1. BiAl2Pd8 (Cm): DFT (r2SCAN) average volume per atom 16.0 Å³ per atom
2. Hf2ZnC (R-3m): DFT (r2SCAN) average volume per atom 16.0 Å³ per atom
3. KTbC2O6 (C2/c): DFT (r2SCAN) average volume per atom 13.1 Å³ per atom
4. Be2BO3Cl (R-3c): DFT (r2SCAN) average volume per atom 12.6 Å³ per atom
5. CdRb2P2O7 (P21/c): DFT (r2SCAN) average volume per atom 17.4 Å³ per atom
6. Zn2NiCo (P4/mmm): DFT (r2SCAN) average volume per atom 11.7 Å³ per atom
7. AuLaSi (P63/mmc): DFT (r2SCAN) average volume per atom 23.4 Å³ per atom
8. Na3GeTe3 (P21/c): r2SCAN+rVV10 average volume per atom 31.1 Å³ per atom
9. Ga2Pd4Y2La (C2/m): DFT (r2SCAN) average volume per atom 20.8 Å³ per atom
10. BiMg2 (I4/mmm): DFT (r2SCAN) average volume per atom 25.1 Å³ per atom
11. In2Pt3Mg (P2/m): DFT (r2SCAN) average volume per atom 17.0 Å³ per atom
12. Rb3WCl7 (P4/mbm): r2SCAN+U+rVV10 average volume per atom 29.8 Å³ per atom
13. Ru4YSb12 (Im-3): DFT (r2SCAN) average volume per atom 23.8 Å³ per atom
14. YbSiF7 (P21): DFT (r2SCAN) average volume per atom 12.1 Å³ per atom
15. CeScS3 (Cmcm): DFT (r2SCAN) average volume per atom 21.8 Å³ per atom
16. TlYBeF6 (P21/m): DFT (r2SCAN) average volume per atom 13.8 Å³ per atom